Computed values

| Compound | Space group | Functional | Result |
|---|---|---|---|
| Ba2Au4InSi3 | P-4m2 | r²SCAN | density of states at the Fermi level with spin-orbit coupling 0.42 per eV per atom |
| RhPt2Au | P4mm, #99 | r²SCAN | density of states at the Fermi level with spin-orbit coupling 0.92 per eV per atom |
| Ti6Sn2Sb | P-62m, #189 | r²SCAN | density of states at the Fermi level with spin-orbit coupling 0.47 per eV per atom |
| Nb2Rh3Pt3 | Pmmm, #47 | r²SCAN | density of states at the Fermi level with spin-orbit coupling 0.52 per eV per atom; cohesive energy Ec including the spin-orbit interaction 6.15 eV atom⁻¹ |
| AcAm3N4 | Cmmm, #65 | r²SCAN | density of states at the Fermi level with spin-orbit coupling 0.96 per eV per atom |
| ZrAuZn4 | P6/mmm, #191 | r²SCAN | density of states at the Fermi level with spin-orbit coupling 0.39 per eV per atom |
| HfTiIrCu | F-43m, #216 | r²SCAN | density of states at the Fermi level with spin-orbit coupling 0.85 per eV per atom; cohesive energy Ec including the spin-orbit interaction 5.80 eV atom⁻¹ |
| BaPt3Ga5 | Cmcm | r²SCAN | density of states at the Fermi level with spin-orbit coupling 0.37 per eV per atom |
| La2Pt5B | I4mm | r²SCAN | density of states at the Fermi level with spin-orbit coupling 0.24 per eV per atom; cohesive energy Ec including the spin-orbit interaction 5.89 eV atom⁻¹ |
| RhSn4 | Ccce | r²SCAN | density of states at the Fermi level with spin-orbit coupling 0.39 per eV per atom |
| YAuIn5 | P4/mmm, #123 | r²SCAN | density of states at the Fermi level with spin-orbit coupling 0.36 per eV per atom |
| ScMgPd4Sn2 | R-3m, #166 | r²SCAN | density of states at the Fermi level with spin-orbit coupling 0.42 per eV per atom |
| Bi2ZnNiO6 | P21/c, #14 | r²SCAN+U | density of states at the Fermi level with spin-orbit coupling 0.09 per eV per atom |
| Na3Cd2PtO6 | C2/m, #12 | r²SCAN | density of states at the Fermi level with spin-orbit coupling 0.49 per eV per atom |
| Ti3CoIr2Ga2Al | Amm2, #38 | r²SCAN | density of states at the Fermi level with spin-orbit coupling 0.32 per eV per atom |
| PtTi3Se6 | R-3, #148 | r²SCAN | density of states at the Fermi level with spin-orbit coupling 0.34 per eV per atom |
| Ca2RhPt3Ga4 | P-4m2, #115 | r²SCAN | density of states at the Fermi level with spin-orbit coupling 0.36 per eV per atom |
| BaAu4 | C2/m, #12 | r²SCAN | density of states at the Fermi level with spin-orbit coupling 0.26 per eV per atom |
| MgIrPt2 | Cmmm, #65 | r²SCAN | density of states at the Fermi level with spin-orbit coupling 0.67 per eV per atom; cohesive energy Ec including the spin-orbit interaction 5.06 eV atom⁻¹ |
| Sr2Pt2Sn | Immm | r²SCAN | density of states at the Fermi level with spin-orbit coupling 0.53 per eV per atom |
| Ba2PdPtCu6 | R-3m | r²SCAN | density of states at the Fermi level with spin-orbit coupling 0.08 per eV per atom |
| SrMgSn3 | I-4m2 | r²SCAN | density of states at the Fermi level with spin-orbit coupling 0.44 per eV per atom |
| Hf3TaN | Pmn21, #31 | r²SCAN | density of states at the Fermi level with spin-orbit coupling 0.59 per eV per atom; cohesive energy Ec including the spin-orbit interaction 6.83 eV atom⁻¹ |
| SrAuZn2Sn | Imm2, #44 | r²SCAN | density of states at the Fermi level with spin-orbit coupling 0.41 per eV per atom |
| Sc4Bi2AsTe | P2/m, #10 | r²SCAN+rVV10 | density of states at the Fermi level with spin-orbit coupling 0.36 per eV per atom |
| Ca4Au3Sn | R-3m, #166 | r²SCAN | density of states at the Fermi level with spin-orbit coupling 0.36 per eV per atom |
| Y8PTe4S3 | R-3m, #166 | r²SCAN+rVV10 | density of states at the Fermi level with spin-orbit coupling 0.26 per eV per atom |
| CeTh5N6 | C2/m | r²SCAN | density of states at the Fermi level with spin-orbit coupling 0.49 per eV per atom |
| CaCuAu4Al2 | R-3m | r²SCAN | density of states at the Fermi level with spin-orbit coupling 0.35 per eV per atom |
| Hf2Ti4Sn3N3 | C2/c, #15 | r²SCAN | density of states at the Fermi level with spin-orbit coupling 0.58 per eV per atom |
| Pd6AuSn | P4/mmm, #123 | r²SCAN | density of states at the Fermi level with spin-orbit coupling 0.69 per eV per atom |
| La2PtGa7 | P4mm, #99 | r²SCAN | density of states at the Fermi level with spin-orbit coupling 0.26 per eV per atom |